Task: estimate the PET-OMat-S (machine-learned potential) result for HfIrSi2 (Pmn21).
Answer: energy of formation -0.66 eV/atom

Q: What does r2SCAN give for HfZrSiGeO8 (P2)?
A: The energy of formation is -2.88 eV/atom.

Q: What does PW91 give for BaMoAs2O8 (No. 12)?
A: The energy of formation is -1.66 eV/atom.

Task: estimate the PBE+D3 result for an ultrathin sheet of Bi2Sb4Se6Te3 (No. 12) (layer count 1) (remark: doubtful: it includes the strain energy of another functional's geometry).
Answer: energy of formation -0.14 eV/atom

Q: What does PBE give for Ti2As2O (No. 63)?
A: The energy of formation is -1.22 eV/atom.

Task: estimate the PBEsol result for CoNiSi2 (Pmc21).
Answer: energy of formation -0.63 eV/atom

Task: estimate the vdW-DF2 result for an ultrathin sheet of ordered W0.5Mo0.5Se1.5Te0.5 (No. 12) (layer count 1) (remark: doubtful: it includes the strain energy of another functional's geometry).
Answer: energy of formation -0.16 eV/atom

Q: What does MACE-MPA-0 (machine-learned potential) give for a sheet of SnSb2Te4 (R-3m) (1 layer) (remark: doubtful: it includes the strain energy of another functional's geometry)?
A: The energy of formation is -0.20 eV/atom.